First-principles data

Q: What does r2SCAN give for W diffusion along the Σ17 (530)[001] symmetric tilt grain boundary in bcc Mo (remark: this method missed its lab check; may depend on the cell's width)?
A: The migration barrier of the W interstitial or interstitialcy (along [3-50]) is 1.78 eV.